| formula | case | theory | remark | result |
|---|---|---|---|---|
| RuF5 + CH3CH2OH → Ru(CH3CH2O)F4 + HF TS (protolysis, gas phase) | multiplicity 4 | ωB97X-D3(BJ) | - | magnitude of the imaginary frequency 390 cm-1; total Hirshfeld charge on the first reactant's atoms -0.11 e; net spin population on the first reactant's atoms 2.86 |
| the transition state of the gas-phase oxidative addition Ir(EtCp)(CO) + SiH2Cl2 → IrH(SiHCl2)(EtCp)(CO) | triplet path | ωB97X-D3(BJ) | - | magnitude of the imaginary frequency 44 cm-1; total Hirshfeld charge on the first reactant's atoms 0.20 e; net spin population on the first reactant's atoms 1.80 |
| first-order saddle point on the gas-phase ligand-exchange pathway from HfI4 + SiH2Cl2 to HfHI3 + SiHCl2I | singlet PES | ωB97X-D3(BJ) | - | magnitude of the imaginary frequency 111 cm-1; Hf-Si distance (additional bond between the two reactants) 2.99 Å; Hf-Si Mayer bond order (additional bond between the two reactants) 0.20; Hf-Cl distance (additional bond between the two reactants) 2.76 Å; Hf-Cl Mayer bond order (additional bond between the two reactants) 0.32; total Hirshfeld charge on the first reactant's atoms -0.04 e |
| first transition state in the aqueous cleavage of the Si-O bond of Si(OH)3-OGa(OH)2(H2O) (a cluster model of a silicate of Ga) by F⁻ | 3 further explicit waters, etchant at 1 mol/L, associative path; at this point: Si-F forms | B3LYP-D4/C-PCM | - | magnitude of the imaginary frequency 197 cm-1; angle between the forming bond and the bond to the leaving group 82 degrees |
| the transition state of the gas-phase protolysis TaBr4I + HI → TaBr3I2 + HBr | singlet path | ωB97X-D3(BJ) | - | magnitude of the imaginary frequency 512 cm-1; total Hirshfeld charge on the first reactant's atoms -0.04 e |
| the transition state of the gas-phase oxygen transfer Rh(C2H4)2(acac) + N2O → RhO(C2H4)2(acac) + N2 | singlet path; acac: acetylacetonate | ωB97X-D3(BJ) | spin-contaminated | magnitude of the imaginary frequency 656 cm-1; total Hirshfeld charge on the first reactant's atoms 0.38 e; magnitude of the net spin population on the first reactant's atoms 0.63 |
| the transition state of the gas-phase ligand exchange Rh(Me-amd)(CO)2 + AlCl3 → RhCl(CO)2 + Al(Me-amd)Cl2 | singlet path, step 1 of 2; Me-amd: N,N'-dimethylacetamidinate | ωB97X-D3(BJ) | - | magnitude of the imaginary frequency 76 cm-1; total Hirshfeld charge on the first reactant's atoms 0.30 e |
| first-order saddle point on the gas-phase ligand-exchange pathway from Ir(CH3)3F3 + Al(CH3)3 to Ir(CH3)4F2 + Al(CH3)2F | on the doublet potential energy surface | ωB97X-D3(BJ) | - | magnitude of the imaginary frequency 66 cm-1; total Hirshfeld charge on the first reactant's atoms 0.28 e; net spin population on the first reactant's atoms 1.00 |
| Ti(OH)I3 + H2O → Ti(OH)2I2 + HI TS (protolysis, gas phase) | singlet PES | ωB97X-D3(BJ) | - | magnitude of the imaginary frequency 923 cm-1; total Hirshfeld charge on the first reactant's atoms -0.05 e |
| RhF6 + HCOOH → Rh(HCOO)F5 + HF TS (protolysis, gas phase) | quartet path, step 2 of 3 | ωB97X-D3(BJ) | - | magnitude of the imaginary frequency 204 cm-1; F-O distance (additional bond between the two reactants) 1.96 Å; F-O Mayer bond order (additional bond between the two reactants) 0.31; total Hirshfeld charge on the first reactant's atoms -0.22 e; net spin population on the first reactant's atoms 2.69 |
| first-order saddle point on the gas-phase ligand-exchange pathway from CuI + SiCl4 to CuCl + SiCl3I | singlet PES | ωB97X-D3(BJ) | - | magnitude of the imaginary frequency 75 cm-1; Cu-Si distance (additional bond between the two reactants) 2.31 Å; Cu-Si Mayer bond order (additional bond between the two reactants) 0.58; total Hirshfeld charge on the first reactant's atoms 0.17 e |
| transition state of the gas-phase ligand exchange Ir(Me-amd)(CO)2 + Zn(C2H5)2 → Ir(C2H5)(CO)2 + Zn(Me-amd)(C2H5) | singlet path; Me-amd: N,N'-dimethylacetamidinate | ωB97X-D3(BJ) | - | magnitude of the imaginary frequency 132 cm-1; Ir-Zn distance (additional bond between the two reactants) 2.49 Å; Ir-Zn Mayer bond order (additional bond between the two reactants) 0.31; total Hirshfeld charge on the first reactant's atoms 0.01 e |
| transition state of the gas-phase reaction HfCp2Cl2 + cyclo[OSiH2OSiH2] → Hf(OSiH2OSiH2(cyclo[CHCHCHCHCH]))CpCl2 | singlet path; second reactant: a molecular model of a siloxane ring of two Si; surface modeled: silica | ωB97X-D3(BJ) | - | magnitude of the imaginary frequency 152 cm-1; Cl-Si distance (additional bond between the two reactants) 2.91 Å; Cl-Si Mayer bond order (additional bond between the two reactants) 0.16; total Hirshfeld charge on the first reactant's atoms 0.20 e |
| first-order saddle point on the gas-phase ligand-exchange pathway from MoO2Cl2 + SiF4 to MoO2ClF + SiClF3 | singlet PES | ωB97X-D3(BJ) | - | magnitude of the imaginary frequency 43 cm-1; total Hirshfeld charge on the first reactant's atoms 0.19 e |
| first-order saddle point on the gas-phase ligand-exchange pathway from WO2Cl2 + SiH(CH3)3 to WH(O)2Cl + SiCl(CH3)3 | singlet PES | ωB97X-D3(BJ) | - | magnitude of the imaginary frequency 167 cm-1; W-Si distance (additional bond between the two reactants) 3.23 Å; W-Si Mayer bond order (additional bond between the two reactants) 0.15; total Hirshfeld charge on the first reactant's atoms -0.20 e |
| the transition state of the gas-phase ligand exchange NbF5 + SiCl(CH3)3 → NbClF4 + SiF(CH3)3 | singlet path | ωB97X-D3(BJ) | - | magnitude of the imaginary frequency 201 cm-1; total Hirshfeld charge on the first reactant's atoms -0.11 e |
| the first transition state in the aqueous cleavage of the Si-O bond of SiF3-OH by H3PO4 | 3 further explicit waters, etchant at 1 mol/L, associative path; at this point: Si-O forms | B3LYP-D4/C-PCM | - | magnitude of the imaginary frequency 101 cm-1 |
| gas-phase protolysis transition state [Ta(CH3)3Cl2···CH3C(O)OH]‡ leading to Ta(CH3C(O)O)(CH3)3Cl + HCl | singlet PES | ωB97X-D3(BJ) | - | magnitude of the imaginary frequency 123 cm-1; total Hirshfeld charge on the first reactant's atoms -0.02 e |
| first-order saddle point on the gas-phase ligand-exchange pathway from Ni(CH2CHCH2)2 + GeH4 to NiH(CH2CHCH2) + GeH3CH2CHCH2 | singlet PES | ωB97X-D3(BJ) | - | magnitude of the imaginary frequency 165 cm-1; Ni-Ge distance (additional bond between the two reactants) 2.44 Å; Ni-Ge Mayer bond order (additional bond between the two reactants) 0.39; C-H distance (additional bond between the two reactants) 2.27 Å; C-H Mayer bond order (additional bond between the two reactants) 0.12; total Hirshfeld charge on the first reactant's atoms 0.05 e |
| transition state of the gas-phase oxidative addition Ru(PhEt) + H2S → RuH(PhEt)(SH) | triplet path; PhEt: ethylbenzene | ωB97X-D3(BJ) | - | magnitude of the imaginary frequency 463 cm-1; total Hirshfeld charge on the first reactant's atoms -0.08 e; net spin population on the first reactant's atoms 1.85 |
| the transition state of the gas-phase abstraction RhH(CO)4 + Br → Rh(CO)4 + HBr | doublet path | ωB97X-D3(BJ) | - | magnitude of the imaginary frequency 557 cm-1; Rh-Br distance (additional bond between the two reactants) 2.99 Å; Rh-Br Mayer bond order (additional bond between the two reactants) 0.44; total Hirshfeld charge on the first reactant's atoms 0.29 e; net spin population on the first reactant's atoms 0.63 |
| the transition state of the gas-phase ligand exchange IrCl(CO)3 + Si2H6 → IrH(CO)3 + SiH3SiH2Cl | singlet path, step 2 of 2 | ωB97X-D3(BJ) | - | magnitude of the imaginary frequency 249 cm-1; Ir-Si distance (additional bond between the two reactants) 2.69 Å; Ir-Si Mayer bond order (additional bond between the two reactants) 0.34; total Hirshfeld charge on the first reactant's atoms 0.08 e |
| TS for gas-phase activation of HF by Ru(CO)4 via oxidative addition to form RuHF(CO)4 | singlet PES | ωB97X-D3(BJ) | - | magnitude of the imaginary frequency 1315 cm-1; total Hirshfeld charge on the first reactant's atoms 0.22 e |
| gas-phase protolysis transition state [Ti(CH3)Cl3···(CH3)2NNH2]‡ leading to Ti(CH3N(CH3)NH)Cl3 + CH4 | singlet PES | ωB97X-D3(BJ) | - | magnitude of the imaginary frequency 1388 cm-1; Ti-H distance (additional bond between the two reactants) 1.99 Å; Ti-H Mayer bond order (additional bond between the two reactants) 0.17; total Hirshfeld charge on the first reactant's atoms -0.35 e |